Simulation summary

orthorhombic Cd3STe2 (No. 44), ε_biax = -1% in the (001) plane
functional: SevenNet-l3i5 (machine-learned potential)
E_strained − E_unstrained: 0.740 meV atom⁻¹
mean in-plane stress σ∥ (positive = tensile): -0.365 GPa

orthorhombic AlB3N3P (No. 38)
functional: r2SCAN
refractive index n (λ = 193 nm): 2.392
extinction coefficient at 193 nm: 1.474

monoclinic Sc4AsTeSeS (No. 10)
functional: LDA
remark: doubtful
mean density of states in a window of roughly ±0.2 eV centred on EF: 0.505 states/eV per atom

rhombohedral Pb3Ge6C (No. 160), using the Sn3Ge6C cell parameters
functional: PBEsol
calculated Eg: 0.0 eV